La2Cu4Zn3Al in P-4m2 was studied in r²SCAN, where its interband contribution to ε2 at 3 eV equals 6.6 and its interband contribution to ε2 at 5 eV equals 6.5.